First-principles data

- CaCo₂Ga (space group #166): DFT (r2SCAN) optical dielectric constant (real part, 633 nm) -2.4, ε_2 at 633 nm 12
- C₁₂H₁₂N₂O₈U (space group #2): r²SCAN+rVV10 formation enthalpy -0.71 eV atom⁻¹